Relaxed structures from a DFT study of an Al vacancy near the interface of pseudomorphic Al0.25Ga0.75N on GaN(0001)

They can include metastable forms and reference structures, such as a clean host or a free molecule. Learned potentials proposed many of the starting structures, and made any amorphous part.

A periodic cell (Al19Ga140N160, charge +1, net moment 4 μB), relaxed in HSE06:
319
Lattice="12.7344 0 0 0 11.0283 0 0 0 25.7721" pbc="T T T"
N 3.182 1.837 0.666
N 6.367 1.84 0.721
N 9.55 1.838 0.674
N 12.732 1.84 0.721
N 1.588 4.594 0.721
N 4.777 4.594 0.721
N 7.957 4.594 0.718
N 11.143 4.594 0.718
N 3.183 7.353 0.719
N 6.366 7.351 0.674
N 9.55 7.354 0.716
N 12.733 7.351 0.674
N 1.592 10.106 0.721
N 4.773 10.106 0.721
N 7.96 10.108 0.717
N 11.139 10.108 0.717
Ga 1.596 0.922 1.345
Ga 4.769 0.922 1.345
Ga 7.964 0.92 1.348
Ga 11.135 0.92 1.348
Ga 3.182 3.669 1.345
Ga 9.55 3.67 1.347
Ga 1.585 6.437 1.349
Ga 4.78 6.437 1.349
Ga 7.954 6.436 1.346
Ga 11.145 6.436 1.346
Ga 6.368 9.183 1.347
Ga 12.731 9.183 1.347
Ga 6.367 3.676 1.361
Ga 12.732 3.676 1.361
Ga 3.182 9.189 1.361
Ga 9.55 9.189 1.358
N 1.593 0.92 3.297
N 4.772 0.92 3.297
N 7.96 0.919 3.299
N 11.139 0.919 3.299
N 3.182 3.673 3.297
N 6.366 3.675 3.307
N 9.55 3.673 3.299
N 12.733 3.675 3.307
N 1.589 6.434 3.3
N 4.776 6.434 3.3
N 7.956 6.434 3.298
N 11.143 6.434 3.298
N 3.182 9.19 3.308
N 6.366 9.188 3.299
N 9.55 9.19 3.306
N 12.733 9.188 3.299
Ga -0.001 1.836 3.937
Ga 3.182 1.837 3.94
Ga 6.366 1.836 3.937
Ga 9.55 1.838 3.941
Ga 1.592 4.595 3.937
Ga 4.773 4.595 3.937
Ga 7.959 4.595 3.937
Ga 11.14 4.595 3.937
Ga 3.182 7.351 3.938
Ga 6.366 7.352 3.941
Ga 9.55 7.351 3.937
Ga 12.733 7.352 3.941
Ga 1.589 10.11 3.937
Ga 4.775 10.11 3.937
Ga 7.957 10.109 3.938
Ga 11.142 10.109 3.938
N -0.001 1.837 5.891
N 3.183 1.837 5.893
N 6.366 1.837 5.891
N 9.55 1.837 5.893
N 1.591 4.594 5.891
N 4.774 4.594 5.891
N 7.958 4.595 5.891
N 11.141 4.595 5.891
N -0.001 7.352 5.893
N 3.183 7.351 5.892
N 6.366 7.352 5.893
N 9.55 7.351 5.89
N 1.59 10.109 5.891
N 4.775 10.109 5.891
N 7.958 10.109 5.891
N 11.142 10.109 5.891
Ga 1.59 0.918 6.526
Ga 4.774 0.918 6.526
Ga 7.957 0.918 6.526
Ga 11.142 0.918 6.526
Ga -0.001 3.675 6.526
Ga 3.182 3.676 6.526
Ga 6.366 3.675 6.526
Ga 9.55 3.676 6.525
Ga 1.591 6.432 6.526
Ga 4.774 6.432 6.526
Ga 7.958 6.433 6.525
Ga 11.141 6.432 6.525
Ga -0.001 9.19 6.526
Ga 3.182 9.19 6.526
Ga 6.366 9.19 6.526
Ga 9.55 9.189 6.525
N 1.591 0.918 8.482
N 4.774 0.918 8.482
N 7.957 0.918 8.481
N 11.142 0.918 8.481
N -0.001 3.675 8.483
N 3.182 3.675 8.482
N 6.366 3.675 8.483
N 9.55 3.676 8.479
N 1.59 6.432 8.48
N 4.774 6.432 8.48
N 7.958 6.433 8.48
N 11.141 6.433 8.48
N -0.001 9.19 8.481
N 3.182 9.19 8.484
N 6.366 9.19 8.481
N 9.549 9.189 8.482
Ga 3.182 1.837 9.112
Ga 6.366 1.836 9.114
Ga 9.55 1.838 9.11
Ga 12.733 1.836 9.114
Ga 1.592 4.595 9.114
Ga 4.773 4.595 9.114
Ga 7.96 4.596 9.112
Ga 11.14 4.596 9.112
Ga 3.182 7.35 9.111
Ga 6.367 7.351 9.11
Ga 9.55 7.35 9.114
Ga 12.733 7.351 9.11
Ga 1.589 10.109 9.114
Ga 4.776 10.109 9.114
Ga 7.957 10.109 9.113
Ga 11.142 10.109 9.113
N -0.001 1.834 11.073
N 3.183 1.837 11.071
N 6.366 1.834 11.073
N 9.55 1.838 11.065
N 1.593 4.596 11.073
N 4.771 4.596 11.073
N 7.961 4.597 11.07
N 11.138 4.597 11.07
N 3.183 7.348 11.069
N 9.55 7.349 11.072
N 6.367 7.351 11.066
N 12.732 7.351 11.066
N 1.588 10.11 11.073
N 4.777 10.11 11.073
N 7.957 10.11 11.071
N 11.143 10.11 11.071
Ga 1.592 0.919 11.704
Ga 4.773 0.919 11.704
Ga 7.962 0.918 11.702
Ga 11.137 0.918 11.702
Ga 3.182 3.674 11.704
Ga 6.368 3.677 11.688
Ga 9.55 3.674 11.704
Ga 12.731 3.677 11.688
Ga 1.588 6.435 11.701
Ga 4.777 6.436 11.701
Ga 7.957 6.434 11.704
Ga 11.142 6.434 11.704
Ga 3.182 9.188 11.688
Ga 6.368 9.186 11.702
Ga 9.55 9.189 11.694
Ga 12.73 9.186 11.702
N 6.37 3.678 13.639
N 12.729 3.678 13.639
N 3.182 9.185 13.639
N 9.549 9.19 13.645
N 1.62 0.935 13.675
N 4.745 0.935 13.675
N 7.99 0.934 13.666
N 11.109 0.934 13.666
N 3.182 3.641 13.675
N 9.549 3.641 13.668
N 7.929 6.45 13.668
N 11.17 6.45 13.668
N 1.559 6.453 13.666
N 4.805 6.453 13.666
N 6.369 9.153 13.666
N 12.729 9.153 13.666
Al 3.182 1.837 14.255
Ga 6.374 1.843 14.266
Al 9.55 1.838 14.263
Ga 12.725 1.843 14.266
Ga 1.581 4.598 14.266
Ga 4.784 4.598 14.266
Ga 7.959 4.595 14.278
Ga 11.14 4.595 14.278
Ga 3.182 7.351 14.277
Al 6.369 7.351 14.264
Ga 9.55 7.354 14.28
Al 12.73 7.351 14.264
Ga 1.591 10.098 14.267
Ga 4.774 10.098 14.267
Ga 7.96 10.108 14.278
Ga 11.138 10.108 14.278
N 3.183 1.837 16.183
N 9.55 1.84 16.162
N 6.373 1.879 16.227
N 12.726 1.879 16.227
N 1.551 4.58 16.228
N 4.814 4.58 16.227
N 7.929 4.578 16.241
N 11.17 4.578 16.241
N 3.182 7.381 16.242
N 6.369 7.351 16.163
N 9.55 7.389 16.241
N 12.73 7.351 16.163
N 1.622 10.08 16.228
N 4.742 10.08 16.228
N 7.988 10.093 16.241
N 11.111 10.093 16.241
Ga 1.588 0.916 16.78
Ga 4.777 0.916 16.781
Ga 7.968 0.924 16.834
Ga 11.131 0.923 16.834
Ga 3.182 3.679 16.781
Al 6.37 3.678 16.829
Ga 9.549 3.668 16.837
Al 12.728 3.678 16.829
Ga 1.578 6.439 16.834
Ga 4.786 6.439 16.834
Ga 7.954 6.437 16.838
Ga 11.145 6.437 16.838
Al 3.182 9.184 16.829
Ga 6.37 9.178 16.835
Al 9.55 9.191 16.836
Ga 12.729 9.178 16.835
N 1.357 0.782 18.71
N 5.008 0.782 18.71
N 6.374 3.68 18.733
N 12.724 3.68 18.733
N 3.182 3.949 18.71
N 3.182 9.181 18.733
N 9.55 9.19 18.733
N 8.008 0.936 18.798
N 11.091 0.936 18.798
N 9.549 3.637 18.801
N 7.932 6.449 18.8
N 11.167 6.448 18.8
N 1.545 6.47 18.799
N 4.819 6.471 18.799
N 6.383 9.139 18.798
N 12.716 9.139 18.798
Al 9.55 1.842 19.408
Ga 6.429 1.878 19.433
Ga 12.67 1.878 19.434
Ga 1.521 4.629 19.434
Ga 4.843 4.629 19.433
Ga 7.966 4.598 19.41
Ga 11.132 4.598 19.41
Ga 3.182 7.346 19.409
Al 6.385 7.35 19.408
Al 12.714 7.35 19.408
Ga 9.55 7.362 19.408
Ga 1.591 10.031 19.433
Ga 4.774 10.031 19.433
Ga 7.971 10.105 19.407
Ga 11.128 10.105 19.407
N 9.55 1.84 21.298
N 6.372 7.35 21.298
N 12.728 7.35 21.298
N 6.375 1.879 21.374
N 12.724 1.879 21.374
N 1.549 4.583 21.374
N 4.815 4.583 21.374
N 7.926 4.575 21.368
N 11.173 4.575 21.368
N 3.182 7.388 21.368
N 9.55 7.389 21.366
N 1.62 10.078 21.374
N 4.744 10.078 21.374
N 7.991 10.092 21.366
N 11.108 10.092 21.366
N 3.182 1.837 21.58
Ga 1.542 0.89 21.993
Ga 4.822 0.89 21.993
Ga 7.979 0.919 21.984
Ga 11.12 0.919 21.984
Ga 3.182 3.731 21.993
Al 6.373 3.679 21.993
Ga 9.549 3.668 21.981
Al 12.726 3.679 21.993
Ga 7.955 6.435 21.98
Ga 11.144 6.436 21.98
Ga 1.576 6.451 21.985
Ga 4.788 6.451 21.985
Al 3.182 9.184 21.992
Ga 6.38 9.172 21.984
Al 9.549 9.188 21.977
Ga 12.718 9.172 21.984
N 1.615 0.932 23.941
N 4.749 0.932 23.942
N 7.994 0.938 23.933
N 11.105 0.938 23.933
N 3.182 3.647 23.942
N 9.549 3.636 23.932
N 6.367 3.676 23.876
N 12.732 3.676 23.876
N 1.555 6.455 23.933
N 4.81 6.455 23.933
N 7.924 6.452 23.931
N 11.175 6.452 23.931
N 6.368 9.149 23.933
N 12.731 9.149 23.933
N 3.182 9.189 23.876
N 9.549 9.19 23.867
Al 3.182 1.837 24.542
Ga 6.374 1.845 24.55
Ga 12.725 1.845 24.55
Ga 4.785 4.597 24.55
Ga 7.957 4.594 24.544
Ga 11.142 4.594 24.544
Ga 3.182 7.355 24.546
Ga 9.55 7.358 24.54
Ga 1.592 10.098 24.549
Ga 4.772 10.097 24.549
Ga 7.965 10.105 24.543
Ga 11.134 10.105 24.543
Al 9.55 1.839 24.552
Ga 1.579 4.597 24.55
Al 6.37 7.351 24.552
Al 12.73 7.351 24.552

A periodic cell (Al19Ga140N160, net moment 3 μB), relaxed in HSE06:
319
Lattice="12.7344 0 0 0 11.0283 0 0 0 25.7721" pbc="T T T"
N 3.182 1.837 0.658
N 6.367 1.84 0.716
N 9.549 1.838 0.673
N 12.732 1.84 0.716
N 1.588 4.594 0.716
N 4.777 4.594 0.716
N 7.956 4.594 0.717
N 11.142 4.594 0.717
N 3.182 7.353 0.717
N 6.366 7.352 0.672
N 9.549 7.354 0.716
N 12.732 7.352 0.672
N 1.592 10.107 0.715
N 4.772 10.107 0.715
N 7.96 10.108 0.716
N 11.139 10.108 0.716
Ga 1.597 0.922 1.333
Ga 4.767 0.922 1.333
Ga 7.962 0.921 1.339
Ga 11.136 0.921 1.339
Ga 3.182 3.668 1.333
Ga 9.549 3.67 1.34
Ga 1.585 6.435 1.339
Ga 4.779 6.435 1.339
Ga 7.953 6.436 1.34
Ga 11.145 6.436 1.34
Ga 6.366 9.184 1.339
Ga 12.733 9.184 1.339
Ga 6.366 3.676 1.352
Ga 12.733 3.676 1.352
Ga 3.182 9.19 1.351
Ga 9.549 9.19 1.352
N 1.593 0.92 3.292
N 4.771 0.92 3.292
N 7.959 0.919 3.296
N 11.139 0.919 3.296
N 3.182 3.673 3.292
N 6.366 3.676 3.303
N 9.549 3.673 3.297
N 12.733 3.676 3.303
N 1.588 6.434 3.296
N 4.776 6.434 3.296
N 7.956 6.434 3.296
N 11.143 6.434 3.296
N 3.182 9.19 3.303
N 6.366 9.188 3.296
N 9.549 9.19 3.304
N 12.733 9.188 3.296
Ga -0.001 1.836 3.931
Ga 3.182 1.837 3.933
Ga 6.365 1.836 3.931
Ga 9.549 1.837 3.936
Ga 1.592 4.595 3.931
Ga 4.772 4.595 3.931
Ga 7.958 4.595 3.932
Ga 11.14 4.595 3.932
Ga 3.182 7.351 3.932
Ga 6.366 7.352 3.935
Ga 9.549 7.351 3.933
Ga 12.733 7.352 3.935
Ga 1.59 10.11 3.93
Ga 4.775 10.11 3.93
Ga 7.957 10.109 3.932
Ga 11.142 10.109 3.932
N -0.001 1.837 5.887
N 3.182 1.837 5.888
N 6.366 1.837 5.887
N 9.55 1.837 5.89
N 1.591 4.595 5.887
N 4.774 4.595 5.887
N 7.958 4.595 5.888
N 11.141 4.595 5.888
N 3.182 7.351 5.888
N 6.366 7.352 5.89
N 9.55 7.351 5.888
N 12.733 7.352 5.89
N 1.59 10.109 5.887
N 4.774 10.109 5.887
N 7.957 10.109 5.888
N 11.142 10.109 5.888
Ga 1.59 0.918 6.523
Ga 4.774 0.918 6.523
Ga 7.957 0.918 6.524
Ga 11.142 0.918 6.524
Ga -0.001 3.675 6.523
Ga 3.182 3.676 6.523
Ga 6.365 3.675 6.523
Ga 9.549 3.676 6.524
Ga 1.591 6.432 6.523
Ga 4.774 6.432 6.523
Ga 7.958 6.433 6.524
Ga 11.141 6.433 6.524
Ga -0.001 9.19 6.524
Ga 3.182 9.19 6.523
Ga 6.366 9.19 6.524
Ga 9.549 9.19 6.524
N 1.59 0.918 8.479
N 4.774 0.918 8.479
N 7.957 0.918 8.479
N 11.141 0.918 8.479
N 3.182 3.676 8.478
N 6.366 3.676 8.481
N 9.549 3.676 8.478
N 12.733 3.676 8.481
N 1.59 6.432 8.478
N 4.774 6.432 8.478
N 7.958 6.433 8.479
N 11.141 6.433 8.479
N 3.182 9.19 8.48
N 6.366 9.19 8.479
N 9.549 9.19 8.481
N 12.733 9.19 8.479
Ga 3.182 1.837 9.113
Ga 6.366 1.836 9.115
Ga 9.549 1.838 9.113
Ga 12.733 1.836 9.115
Ga 1.592 4.595 9.115
Ga 4.773 4.595 9.115
Ga 7.959 4.596 9.115
Ga 11.14 4.596 9.115
Ga 3.182 7.35 9.114
Ga 6.366 7.352 9.113
Ga 9.549 7.351 9.116
Ga 12.733 7.352 9.113
Ga 1.589 10.109 9.115
Ga 4.775 10.109 9.115
Ga 7.957 10.109 9.115
Ga 11.142 10.109 9.115
N 3.182 1.837 11.067
N 6.366 1.834 11.071
N 9.55 1.838 11.066
N 12.733 1.834 11.072
N 1.593 4.596 11.071
N 4.772 4.596 11.071
N 7.961 4.597 11.071
N 11.138 4.597 11.071
N 3.182 7.348 11.07
N 9.55 7.35 11.073
N 6.366 7.352 11.066
N 12.733 7.352 11.066
N 1.588 10.11 11.072
N 4.777 10.11 11.072
N 7.956 10.11 11.072
N 11.143 10.11 11.072
Ga 1.592 0.919 11.709
Ga 4.772 0.919 11.709
Ga 7.96 0.919 11.709
Ga 11.138 0.919 11.709
Ga 3.182 3.674 11.708
Ga 6.367 3.676 11.695
Ga 9.549 3.674 11.71
Ga 12.732 3.676 11.695
Ga 1.588 6.435 11.709
Ga 4.776 6.435 11.709
Ga 7.956 6.434 11.71
Ga 11.143 6.434 11.711
Ga 3.182 9.188 11.696
Ga 6.367 9.187 11.709
Ga 9.549 9.19 11.7
Ga 12.732 9.187 11.709
N 6.368 3.677 13.641
N 12.73 3.677 13.642
N 3.182 9.186 13.642
N 9.549 9.191 13.648
N 1.62 0.935 13.67
N 4.744 0.935 13.67
N 7.989 0.935 13.669
N 11.11 0.935 13.669
N 3.182 3.641 13.67
N 9.549 3.641 13.67
N 1.56 6.451 13.669
N 4.804 6.451 13.668
N 7.928 6.45 13.671
N 11.171 6.45 13.671
N 6.367 9.154 13.669
N 12.731 9.154 13.669
Al 3.183 1.837 14.265
Ga 6.369 1.841 14.282
Al 9.549 1.838 14.274
Ga 12.73 1.841 14.282
Ga 1.585 4.595 14.282
Ga 4.779 4.595 14.282
Ga 7.957 4.594 14.287
Ga 11.142 4.594 14.287
Ga 3.182 7.351 14.288
Al 6.366 7.352 14.274
Ga 9.549 7.355 14.288
Al 12.732 7.352 14.274
Ga 1.592 10.104 14.282
Ga 4.772 10.104 14.282
Ga 7.959 10.109 14.289
Ga 11.14 10.108 14.289
N 3.183 1.837 16.169
N 9.549 1.839 16.168
N 6.368 1.878 16.234
N 12.731 1.878 16.234
N 1.554 4.575 16.235
N 4.81 4.576 16.234
N 7.929 4.579 16.244
N 11.17 4.579 16.244
N 3.182 7.381 16.246
N 6.366 7.352 16.169
N 9.55 7.39 16.245
N 12.733 7.351 16.169
N 1.624 10.085 16.235
N 4.74 10.085 16.235
N 7.986 10.094 16.246
N 11.113 10.093 16.246
Ga 1.603 0.925 16.827
Ga 4.761 0.924 16.829
Ga 7.963 0.926 16.849
Ga 11.136 0.926 16.849
Ga 3.182 3.661 16.828
Al 6.367 3.676 16.841
Ga 9.549 3.668 16.847
Al 12.731 3.676 16.841
Ga 1.581 6.432 16.849
Ga 4.783 6.433 16.849
Ga 7.951 6.439 16.847
Ga 11.148 6.439 16.847
Ga 0.001 9.182 16.849
Al 3.182 9.185 16.842
Ga 6.364 9.182 16.849
Al 9.549 9.193 16.845
N 1.414 0.815 18.738
N 4.946 0.817 18.74
N 6.376 3.681 18.737
N 12.721 3.681 18.737
N 3.181 3.877 18.739
N 3.182 9.176 18.738
N 9.549 9.192 18.739
N 8.003 0.941 18.806
N 11.095 0.94 18.806
N 9.549 3.64 18.806
N 1.545 6.462 18.807
N 4.819 6.463 18.807
N 7.931 6.45 18.806
N 11.167 6.45 18.806
N 6.377 9.141 18.807
N 12.721 9.139 18.807
Al 9.549 1.842 19.412
Ga 6.391 1.869 19.429
Ga 12.705 1.869 19.43
Ga 1.547 4.601 19.43
Ga 4.816 4.602 19.43
Ga 7.959 4.596 19.413
Ga 11.138 4.596 19.413
Ga 3.182 7.345 19.41
Al 12.721 7.35 19.412
Al 6.377 7.351 19.412
Ga 9.549 7.364 19.411
Ga 1.602 10.064 19.429
Ga 4.762 10.067 19.428
Ga 7.964 10.11 19.409
Ga 11.134 10.109 19.409
N 9.549 1.841 21.303
N 6.371 7.351 21.303
N 12.728 7.35 21.303
N 6.377 1.88 21.377
N 12.722 1.88 21.377
N 1.547 4.583 21.377
N 4.817 4.583 21.377
N 7.927 4.577 21.372
N 11.172 4.577 21.372
N 3.182 7.386 21.371
N 9.55 7.39 21.371
N 1.62 10.076 21.377
N 4.744 10.076 21.376
N 7.991 10.092 21.37
N 11.108 10.092 21.37
N 3.182 1.837 21.497
Ga 1.573 0.908 21.96
Ga 4.792 0.907 21.96
Ga 7.971 0.922 21.978
Ga 11.127 0.922 21.979
Ga 3.182 3.696 21.961
Al 6.369 3.678 21.985
Ga 9.549 3.668 21.978
Al 12.729 3.678 21.986
Ga 1.579 6.443 21.979
Ga 4.785 6.444 21.978
Ga 7.953 6.436 21.977
Ga 11.146 6.436 21.977
Al 3.182 9.185 21.984
Ga 6.373 9.177 21.978
Al 9.549 9.19 21.974
Ga 12.725 9.176 21.978
N 1.615 0.933 23.931
N 4.749 0.932 23.931
N 7.994 0.938 23.934
N 11.104 0.938 23.934
N 3.182 3.647 23.932
N 9.549 3.636 23.934
N 6.367 3.676 23.875
N 12.731 3.676 23.875
N 1.555 6.455 23.934
N 4.81 6.455 23.934
N 7.924 6.452 23.933
N 11.174 6.452 23.933
N 6.369 9.149 23.933
N 12.73 9.148 23.933
N 3.182 9.188 23.874
N 9.549 9.19 23.869
Al 3.182 1.837 24.521
Ga 6.368 1.842 24.536
Al 9.549 1.838 24.546
Ga 12.731 1.842 24.536
Ga 1.585 4.594 24.536
Ga 4.779 4.595 24.536
Ga 7.954 4.593 24.538
Ga 11.144 4.593 24.538
Ga 3.182 7.356 24.537
Al 6.368 7.352 24.546
Ga 9.549 7.357 24.535
Al 12.731 7.352 24.546
Ga 1.593 10.104 24.535
Ga 4.772 10.104 24.535
Ga 7.963 10.106 24.535
Ga 11.136 10.106 24.536

A periodic cell (Al19Ga140N160, net moment 1 μB), relaxed in HSE06:
319
Lattice="12.7344 0 0 0 11.0283 0 0 0 25.7721" pbc="T T T"
N -0.001 1.84 0.719
N 3.183 1.837 0.662
N 6.369 1.839 0.715
N 9.551 1.837 0.672
N 1.589 4.594 0.719
N 4.779 4.593 0.718
N 7.958 4.593 0.716
N 11.144 4.593 0.717
N 0 7.351 0.672
N 3.184 7.352 0.716
N 6.368 7.351 0.671
N 9.551 7.354 0.715
N 1.594 10.105 0.718
N 4.774 10.105 0.715
N 7.962 10.107 0.714
N 11.141 10.107 0.715
Ga 1.598 0.921 1.337
Ga 4.77 0.921 1.335
Ga 7.964 0.92 1.339
Ga 11.136 0.92 1.341
Ga 3.184 3.668 1.337
Ga 9.55 3.669 1.341
Ga 1.587 6.436 1.342
Ga 4.781 6.436 1.341
Ga 7.955 6.435 1.339
Ga 11.146 6.436 1.341
Ga -0.001 9.183 1.341
Ga 6.368 9.184 1.338
Ga -0.001 3.676 1.355
Ga 6.369 3.674 1.353
Ga 3.185 9.188 1.353
Ga 9.55 9.189 1.352
N 1.594 0.919 3.293
N 4.773 0.919 3.292
N 7.961 0.919 3.295
N 11.14 0.919 3.296
N -0.001 3.675 3.305
N 3.183 3.672 3.293
N 6.367 3.675 3.303
N 9.55 3.673 3.296
N 1.59 6.434 3.297
N 4.777 6.433 3.296
N 7.957 6.433 3.295
N 11.144 6.433 3.296
N -0.001 9.187 3.296
N 3.183 9.189 3.303
N 6.367 9.187 3.294
N 9.55 9.189 3.303
Ga 0 1.836 3.933
Ga 3.184 1.837 3.935
Ga 6.367 1.836 3.931
Ga 9.55 1.837 3.936
Ga 1.593 4.594 3.933
Ga 4.774 4.594 3.932
Ga 7.96 4.595 3.933
Ga 11.141 4.595 3.934
Ga 0 7.351 3.937
Ga 3.184 7.35 3.933
Ga 6.367 7.352 3.936
Ga 9.55 7.35 3.933
Ga 1.591 10.109 3.932
Ga 4.777 10.109 3.931
Ga 7.958 10.109 3.932
Ga 11.143 10.109 3.933
N 0 1.837 5.888
N 3.183 1.837 5.888
N 6.367 1.837 5.887
N 9.55 1.837 5.889
N 1.592 4.594 5.888
N 4.774 4.594 5.887
N 7.959 4.595 5.888
N 11.142 4.595 5.888
N -0.001 7.352 5.89
N 3.183 7.351 5.888
N 6.367 7.352 5.889
N 9.55 7.351 5.888
N 1.591 10.109 5.887
N 4.775 10.109 5.886
N 7.958 10.109 5.887
N 11.142 10.109 5.888
Ga 1.591 0.918 6.524
Ga 4.775 0.918 6.524
Ga 7.958 0.918 6.524
Ga 11.142 0.918 6.525
Ga -0.001 3.675 6.524
Ga 3.183 3.676 6.524
Ga 6.367 3.675 6.524
Ga 9.55 3.676 6.524
Ga 1.592 6.432 6.524
Ga 4.775 6.432 6.524
Ga 7.959 6.432 6.524
Ga 11.141 6.433 6.525
Ga -0.001 9.19 6.525
Ga 3.183 9.19 6.524
Ga 6.367 9.19 6.524
Ga 9.55 9.189 6.524
N 1.591 0.918 8.479
N 4.774 0.918 8.477
N 7.958 0.918 8.477
N 11.142 0.918 8.479
N -0.001 3.675 8.481
N 3.183 3.676 8.478
N 6.366 3.676 8.48
N 9.55 3.676 8.478
N 1.591 6.432 8.478
N 4.775 6.432 8.478
N 7.958 6.433 8.478
N 11.141 6.433 8.479
N -0.001 9.19 8.479
N 3.183 9.19 8.48
N 6.366 9.19 8.477
N 9.55 9.19 8.481
Ga -0.001 1.836 9.116
Ga 3.183 1.837 9.113
Ga 6.366 1.836 9.115
Ga 9.549 1.838 9.113
Ga 1.593 4.595 9.116
Ga 4.774 4.595 9.116
Ga 7.959 4.596 9.115
Ga 11.14 4.596 9.115
Ga -0.001 7.352 9.113
Ga 3.183 7.35 9.114
Ga 6.367 7.352 9.113
Ga 9.55 7.351 9.117
Ga 1.59 10.109 9.116
Ga 4.776 10.109 9.115
Ga 7.957 10.109 9.116
Ga 11.142 10.109 9.116
N 3.183 1.838 11.066
N 6.366 1.834 11.069
N 9.549 1.838 11.066
N 12.733 1.834 11.072
N 1.593 4.596 11.072
N 4.772 4.596 11.071
N 7.961 4.597 11.07
N 11.138 4.597 11.07
N 3.183 7.349 11.069
N 9.549 7.35 11.072
N 6.367 7.353 11.065
N 12.733 7.351 11.066
N 1.588 10.11 11.072
N 4.777 10.11 11.069
N 7.955 10.11 11.071
N 11.143 10.11 11.071
Ga 1.593 0.92 11.71
Ga 4.773 0.919 11.71
Ga 7.959 0.919 11.711
Ga 11.137 0.919 11.709
Ga 3.183 3.673 11.709
Ga 6.367 3.675 11.696
Ga 9.549 3.673 11.71
Ga 12.732 3.676 11.694
Ga 1.589 6.435 11.708
Ga 4.777 6.435 11.708
Ga 7.955 6.434 11.711
Ga 11.142 6.434 11.71
Ga 3.184 9.189 11.696
Ga 6.366 9.188 11.711
Ga 9.548 9.19 11.7
Ga 12.732 9.187 11.708
N 6.369 3.675 13.64
N 12.73 3.678 13.64
N 3.184 9.188 13.641
N 9.548 9.191 13.648
N 1.621 0.935 13.671
N 4.744 0.935 13.666
N 7.987 0.936 13.668
N 11.108 0.935 13.668
N 3.183 3.641 13.671
N 9.549 3.641 13.67
N 1.56 6.453 13.667
N 4.806 6.453 13.667
N 7.928 6.45 13.67
N 11.17 6.45 13.67
N 6.366 9.156 13.669
N 12.73 9.154 13.668
Al 3.188 1.835 14.27
Ga 6.364 1.839 14.292
Al 9.546 1.837 14.273
Ga 12.728 1.842 14.277
Ga 1.585 4.596 14.276
Ga 4.783 4.597 14.277
Ga 7.955 4.594 14.287
Ga 11.14 4.594 14.286
Ga 3.184 7.354 14.287
Al 6.367 7.355 14.274
Ga 9.548 7.355 14.288
Al 12.732 7.352 14.271
Ga 1.593 10.101 14.277
Ga 4.773 10.109 14.293
Ga 7.957 10.11 14.292
Ga 11.138 10.108 14.287
N 3.185 1.836 16.172
N 9.548 1.838 16.167
N 6.366 1.878 16.236
N 12.728 1.878 16.232
N 1.553 4.579 16.232
N 4.814 4.579 16.23
N 7.93 4.579 16.244
N 11.17 4.579 16.244
N 3.183 7.381 16.244
N 6.369 7.353 16.168
N 9.55 7.389 16.245
N 12.732 7.351 16.167
N 1.623 10.082 16.231
N 4.739 10.087 16.237
N 7.986 10.094 16.246
N 11.112 10.093 16.245
Ga 1.605 0.923 16.796
Ga 11.131 0.925 16.843
Ga 3.187 3.661 16.796
Al 6.369 3.671 16.841
Ga 9.548 3.666 16.844
Al 12.731 3.677 16.835
Ga 1.583 6.437 16.843
Ga 4.787 6.436 16.843
Ga 7.95 6.438 16.848
Ga 11.146 6.439 16.845
Ga -0.001 9.182 16.843
Al 3.188 9.188 16.841
Al 9.546 9.193 16.845
Ga 4.769 0.921 16.91
Ga 7.956 0.927 16.855
Ga 6.36 9.187 16.856
N 1.365 0.789 18.716
N 6.38 3.674 18.737
N 12.725 3.682 18.737
N 3.182 3.938 18.715
N 3.188 9.178 18.737
N 9.551 9.19 18.738
N 4.84 0.878 18.791
N 8.01 0.941 18.808
N 11.095 0.938 18.804
N 9.554 3.637 18.805
N 7.933 6.444 18.808
N 11.169 6.45 18.805
N 1.549 6.469 18.805
N 4.822 6.463 18.805
N 6.38 9.133 18.808
N 12.72 9.139 18.804
Ga 6.339 1.825 19.401
Al 9.54 1.839 19.41
Ga 12.68 1.877 19.434
Ga 1.53 4.623 19.433
Ga 4.844 4.611 19.426
Ga 7.958 4.585 19.41
Ga 11.133 4.598 19.411
Ga 3.194 7.355 19.408
Al 6.382 7.356 19.409
Ga 9.547 7.363 19.408
Al 12.72 7.351 19.409
Ga 1.608 10.04 19.425
Ga 4.774 10.134 19.4
Ga 7.958 10.112 19.401
Ga 11.13 10.106 19.407
N 9.554 1.841 21.302
N 6.374 7.346 21.302
N 12.73 7.35 21.3
N 6.38 1.877 21.374
N 12.724 1.88 21.378
N 1.55 4.583 21.377
N 4.818 4.581 21.374
N 7.929 4.574 21.372
N 11.175 4.575 21.372
N 3.185 7.385 21.371
N 9.552 7.388 21.37
N 1.623 10.076 21.374
N 4.749 10.075 21.374
N 7.994 10.09 21.368
N 11.111 10.091 21.37
N 3.179 1.839 21.584
Ga 1.548 0.89 21.982
Ga 4.819 0.892 21.962
Ga 7.971 0.922 21.97
Ga 11.122 0.919 21.98
Ga 3.186 3.727 21.983
Al 6.375 3.668 21.98
Ga 9.55 3.666 21.977
Al 12.729 3.679 21.99
Ga 4.791 6.447 21.977
Ga 7.955 6.433 21.974
Ga 11.146 6.436 21.976
Ga 1.581 6.45 21.979
Al 3.193 9.187 21.979
Ga 6.374 9.176 21.969
Al 9.548 9.189 21.972
Ga 12.724 9.174 21.977
N 1.615 0.931 23.94
N 4.75 0.932 23.935
N 7.997 0.937 23.931
N 11.107 0.937 23.934
N 3.183 3.648 23.94
N 9.552 3.635 23.934
N -0.001 3.675 23.877
N 6.369 3.676 23.873
N 1.556 6.454 23.934
N 4.812 6.454 23.933
N 7.927 6.451 23.932
N 11.177 6.451 23.933
N 6.371 9.147 23.93
N 12.732 9.148 23.932
N 3.183 9.187 23.872
N 9.552 9.189 23.867
Al 3.186 1.835 24.531
Ga 6.372 1.841 24.535
Al 9.55 1.837 24.545
Ga 12.728 1.843 24.543
Ga 1.583 4.596 24.543
Ga 4.787 4.596 24.54
Ga 7.956 4.592 24.536
Ga 11.144 4.593 24.539
Ga 3.185 7.356 24.537
Al 6.371 7.352 24.544
Ga 9.551 7.357 24.534
Al 12.732 7.351 24.546
Ga 1.596 10.097 24.54
Ga 4.775 10.101 24.534
Ga 7.964 10.106 24.532
Ga 11.136 10.104 24.536
